compound & symmetry & system & expt. & theory & remark & result \\
\hline
Nb7WCo16 & P-43m & - & - & HISS & doubtful: it includes the strain energy of another functional's geometry & energy of mixing from NbCo2 and WCo2 in the Fd-3m structure 86.65 meV/atom \\
Hf$_2$V$_2$C$_3$N & No. 47 & neutral vanadium vacancy defect (next to 4 C and 2 N), 32-atom supercell, referenced to the pure elements & - & MS1 & doubtful: it includes the strain energy of another functional's geometry & defect formation energy 3.3 eV \\
Mo2SSe2Te & - & sheet & - & r2SCAN+D3(BJ)-ATM & doubtful & ionization energy 5.1 eV \\
Pd2CuAs & Fm-3m & neutral Cu-on-As antisite, 32-atom cell & - & DFT (PBEsol) & - & density of states within about 0.4 eV of the Fermi level 0.459 states/eV per atom \\
A15 Nb3Al & Pm-3n & Ag substituting for Al, 1 in 8 & - & TM & doubtful: it includes the strain energy of another functional's geometry & substitution energy 1.4 eV \\
TaMoReSe$_6$ & - & As incorporated on the Se sublattice (next to 1 Mo and 2 Re) in a sheet, 1 of 18 replaced & - & DFT (PBEsol) & doubtful & work function 5.3 eV \\
β-As$_2$Te$_3$ & - & Cd incorporated on the As sublattice, 1 of 14 replaced & - & r2SCAN+D3(BJ) & - & lattice constant a 4.048 Å; lattice constant c 29.79 Å; mean distance from the doped site to its 6 nearest neighbours 3.002 Å; change in volume per atom 0.362 % \\
TlF & Pmmn & (010) surface, 17.8 Å film & - & DFT (r2SCAN) & - & surface energy 0.2 J/m2 \\
Sr$_3$MgN & No. 166 & P incorporated on the N sublattice, 1 of 7 replaced & - & DFT (PBEsol) & - & substitution energy -0.6 eV \\
RuRhPt2Al4 & P4mm & neutral Pt vacancy (next to 8 Al, 5 Pt and 1 Ru), 32-atom cell, from the pure elements & - & AM05 & doubtful: it includes the strain energy of another functional's geometry & defect formation energy 2.0 eV \\
B2 VRu & No. 221 & Si incorporated on the vanadium sublattice, 1 of 16 replaced & - & DFT (PBEsol) & - & density of states within about 0.4 eV of the Fermi level 1.383 states/eV per atom \\
ZrTeS4 & P2/m & sheet, 1 layer & - & DFT (LDA) & - & mean electron mass 0.18 m_e \\
La2NbO5 & I4/m & neutral O vacancy (next to 1 Nb), 32-atom cell & - & N12 & doubtful & net spin moment of the cell 0.500 μB; largest spin moment on one atom 0.161 μB \\
Bi$_4$Si$_3$O$_{12}$ & No. 220 & Co incorporated on the Si sublattice, 1 of 6 replaced & - & GW (G0W0@r2SCAN) & - & computed gap between filled and empty levels 2.849 eV \\
PtCu$_3$Al & No. 160 & neutral antisite Pt on the Al sublattice, simulation box of 35 atoms & - & hybrid DFT (HSE06) & - & density of states within about 0.4 eV of the Fermi level 0.274 states/eV per atom \\
Sr$_2$NiCu(11$\bar{2}$0) surface & No. 160 & film thickness 8.3 Å & - & DFT (PBEsol) & - & surface energy 0.8 J/m2 \\
Ga$_4$PAs$_2$Sb & No. 115 & neutral Sb vacancy defect, 32-atom supercell, referenced to the pure elements & - & vdW-DF-C09 & doubtful: it includes the strain energy of another functional's geometry & defect formation energy 2.3 eV \\
MgCu$_2$P$_2$O$_8$ & No. 1 & - & - & DFT (PBEsol) & - & lattice constant a 4.825 Å; lattice constant b 5.317 Å; lattice constant c 6.314 Å \\
Al2BP2As & P3m1 & - & - & PET-MAD-S 1.6 (machine-learned potential) & - & volume 18 Å³/atom \\
LaIr$_2$B$_2$C(100) surface & No. 139 & film thickness 3.8 Å & - & MACE-MPA-0 (machine-learned potential) & - & surface energy 1.9 J/m2 \\
VPd$_2$Cu & No. 123 & - & - & SevenNet-0 (machine-learned potential) & without LO-TO splitting & top optical phonon 234 cm-1 \\
V$_9$Te$_2$Se$_6$ & No. 1 & - & - & BEEF-vdW & doubtful: it includes the strain energy of another functional's geometry & energy of formation -0.5 eV/atom \\
Sb$_2$Se$_2$Te & No. 160 & - & - & MVS & - & computed widest gap near the Fermi level 0.738 eV; computed gap between filled and empty levels 0.738 eV \\
Ti4Ni2Al5 & P2/m & - & - & DFT (r2SCAN) & - & elastic Debye temperature 561.0 K \\
Sc$_2$Te$_3$(0001) surface & No. 167 & film thickness 13.2 Å & - & LAK & - & electron affinity 4.9 eV \\
tetragonal WO$_3$ & No. 129 & - & WO3 (monoclinic, P21/c): formation enthalpy = -842.7 kJ/mol (298 K) & DFT (r2SCAN) & - & energy of formation -2.3 eV/atom \\
Co9PdB4P2 & Cmme & middle pair & - & r2SCAN+rVV10 & - & density of states within about 0.4 eV of the Fermi level 0.586 states/eV per atom; spin polarisation near the Fermi level -38.13 %; net spin moment of the cell 20.24 μB; largest spin moment on one atom 1.200 μB \\
Ti$_3$Pd$_3$Ge$_2$Si & No. 189 & - & - & DFT (PBEsol) & - & lowest optical phonon at the zone centre (negative if imaginary) 90.91 cm⁻¹ \\
RhCo$_2$Ni(11$\bar{2}$0) surface & No. 156 & film thickness 3.8 Å & - & SevenNet-0 (machine-learned potential) & - & surface energy 2.2 J/m2 \\
Ba$_6$SSe$_3$Te$_2$ & No. 12 & neutral Ba interstitial, 36-atom supercell, referenced to the pure elements & - & r2SCAN+D3(BJ) & doubtful: it includes the strain energy of another functional's geometry & defect formation energy 2.3 eV \\
V$_2$MnBr$_6$ & No. 12 & neutral antisite Mn on the vanadium sublattice, simulation box of 27 atoms & - & DFT (LDA) & not the ground state & net spin moment of the cell 34.91 μB; largest spin moment on one atom 4.604 μB \\
LaTl$_5$S$_4$ & No. 12 & - & - & PET-OMat-S (machine-learned potential) & - & energy of formation -0.8 eV/atom \\